Calculated properties

| Formula | Space group | System | Functional | Electron affinity [eV] |
|---|---|---|---|---|
| NaAuC2 | P4/mmm, #123 | (110)-oriented surface, 13.1 Å film | HSEsol | 3.95 |